{"formula": "WTiSeS3", "case": "sheet", "xc": "HSE12s", "DOS within ~0.2 eV of EF [states/eV per atom]": 0.295}
{"formula": "PbGe2Si5", "sg": "Pmm2", "case": "at 4 GPa", "xc": "DFT (PBEsol)", "R at 589 nm [%]": 46.63, "index of refraction n for 589 nm light": 5.083, "index of refraction n for 193 nm light": 0.761, "extinction coefficient k at 193 nm": 2.587}